{"compound": "tetragonal Li₃W₂N₅(100) surface", "space_group": "I4₁", "method": "DFT (r2SCAN)", "remark": "perhaps lowered by a distortion", "surface energy [J/m2]": 1.10}